Computed values

DFT-r2SCAN gives BaB<sub>2</sub>O<sub>3</sub>(OH)<sub>2</sub> [P2/c] a heat of formation of -2.4 eV per atom.

DFT-r2SCAN gives Rh<sub>6</sub>BeSn<sub>5</sub>B [P-62m] a heat of formation of -0.5 eV per atom.

DFT-r2SCAN predicts that AlAsO<sub>4</sub> [R32] has a heat of formation of -2.1 eV per atom. When AlAsO4 (P3121) is measured, the formation enthalpy is -1431.1 kJ/mol (298.15 K).

DFT-r2SCAN predicts that RbLiY<sub>2</sub>O<sub>4</sub> [R-3m] has a heat of formation of -3.0 eV per atom.

BEEF-vdW gives Li<sub>2</sub>ZrTe<sub>3</sub> [C2/m] a heat of formation of -0.9 eV per atom.

r²SCAN+rVV10 gives LaAgC [C2/m] a heat of formation of -0.2 eV per atom.

DFT-r2SCAN predicts that tetragonal DyPt2Si2 [I4/mmm, #139] has a heat of formation of -1.1 eV per atom.

DFT-PBEsol gives Mg<sub>2</sub>Ni<sub>2</sub>Al [I4/mmm] a heat of formation of -0.3 eV per atom.